Simulation summary

We ran rev-vdW-DF2 on H in place of one Rh atom in the top plane of the Rh(100) surface (H sits at the side of the vacancy, whose formation is included) (remark: this method missed its lab check on pure metals; metastable, as the impurity lies lower away from the site) and found that its substitution energy of H for Rh, H from gaseous ½ H2, Rh returned to solid Rh is 0.56 eV and its impurity segregation energy, E(this site) − E(same site type 3.7 Å deep) is -1.31 eV. We ran BEEF-vdW on rescaled rev-vdW-DF2 geometries on substitutional Ir at a lattice site 3.9 Å below the stepped Ru(10-15) surface (remark: the same calculation in rev-vdW-DF2 missed its lab check on pure metals) and found that its substitution energy E_sub (Ir on the Ru site, elemental solid reference states) is -0.19 eV.